TiSi [Pnma], free-standing (010) slab, 1.45 nm thick,, conduction along [100] at 300 K, 8 atomic planes thick by PBEsol on rescaled r2SCAN geometries (remark: not checked against measurements) → ballistic conductance per width 3.97 G₀/nm, ballistic conductance per cross-sectional area 0.213 ×10¹⁵ S/m², ratio to the bulk's ballistic conductance per area 0.839, ratio to the bulk's conductivity (at the same constant relaxation time) 0.482